Computed values

r2SCAN predicts that the (110) surface plane of Co2Hf3Si4 in C2/m (10.7-Å-thick slab) has a surface energy γ of 2.09 J m-2.

r2SCAN+rVV10 predicts that the (110) surface plane of Sc5IrNi4 in P4/mmm (8.8-Å-thick slab) has a surface energy γ of 1.73 J m-2.

MACE-MPA-0 (machine-learned potential) predicts that the (010) surface plane of La2Cu2O5 in Pbam (15.6-Å-thick slab) has a surface energy γ of 0.49 J m-2.

r2SCAN gives the (101) surface plane of Ti4Ru5Sn in P4/mmm (9.0-Å-thick slab) a surface energy γ of 2.77 J m-2.

r2SCAN gives the (11-20) surface plane of CsKCd2P2 in P-3m1 (4.4-Å-thick slab) a surface energy γ of 0.39 J m-2.

PET-OMat-S (machine-learned potential) predicts that the (010) surface plane of Ti3MoC4 in C2/m (6.1-Å-thick slab) has a surface energy γ of 3.09 J m-2.

MACE-MPA-0 (machine-learned potential) predicts that the (110) surface plane of MgPd2Cu in Fm-3m (10.7-Å-thick slab) has a surface energy γ of 1.19 J m-2.

PBEsol predicts that the (10-10) surface plane of HfN in P63/mmc (5.4-Å-thick slab) has a surface energy γ of 2.29 J m-2.

PET-MAD-S 1.6 (machine-learned potential) gives the (100) surface plane of LaAuAgGe2 in I-4m2 (6.5-Å-thick slab) a surface energy γ of 1.13 J m-2.

vdW-DF2 gives the (100) surface plane of anti-K2NiF4-type K4OBr2 (12.8-Å-thick slab) (remark: doubtful: it includes the strain energy of another functional's geometry) a surface energy γ of 0.25 J m-2.

PBEsol predicts that the (010) surface plane of ScZrCoSi2 in C2/m (7.7-Å-thick slab) has a surface energy γ of 2.47 J m-2.

PBEsol gives the (100) surface plane of Sr2Ti2AsSbOF2 in I4mm (4.0-Å-thick slab) a surface energy γ of 0.92 J m-2.

PBEsol gives the (110) surface of Ba4Mg5La in P4/mmm (8.9 Å film) a surface energy γ of 0.53 J m-2.

PET-OMat-S (machine-learned potential) gives the (111) surface plane of RhNi3 in Pm-3m (8.2-Å-thick slab) a surface energy γ of 1.88 J m-2.

LDA predicts that the (100) surface plane of Al6AsSb5 in C2 (12.9-Å-thick slab) (remark: doubtful: it includes the strain energy of another functional's geometry) has a surface energy γ of 0.70 J m-2.

PET-OMAD-S (machine-learned potential) gives the (001) surface plane of Ti2V3C4 in C2/m (6.3-Å-thick slab) a surface energy γ of 2.16 J m-2.

HSEsol predicts that the (110) surface plane of Au4Si in I-42m (15.9-Å-thick slab) (remark: doubtful: it includes the strain energy of another functional's geometry) has a surface energy γ of 1.05 J m-2.

EAM (force field) gives the (110) surface plane of AgCu in P4/mmm (4.1-Å-thick slab) a surface energy γ of 1.23 J m-2.

HISS predicts that the (010) surface plane of La2S3 in C2/m (12.6-Å-thick slab) (remark: doubtful: it includes the strain energy of another functional's geometry) has a surface energy γ of 0.43 J m-2.

LDA gives the (110) surface plane of Al2SiTe in I-42d (6.3-Å-thick slab) (remark: doubtful: it includes the strain energy of another functional's geometry) a surface energy γ of 0.81 J m-2.

PBEsol predicts that the (11-20) surface plane of InSiO3 in P-31m (9.5-Å-thick slab) has a surface energy γ of 0.97 J m-2.

BEEF-vdW gives the (110) surface plane of RuPt in P4/nmm (7.6-Å-thick slab) (remark: doubtful: it includes the strain energy of another functional's geometry) a surface energy γ of 2.45 J m-2.

r2SCAN predicts that the (110) surface plane of Pb5STe4 in C2/m (8.5-Å-thick slab) has a surface energy γ of 0.32 J m-2.

HISS predicts that the (100) surface of CdHgSSe in Pmn21 (6.3 Å film) (remark: doubtful: it includes the strain energy of another functional's geometry) has a surface energy γ of 0.29 J m-2.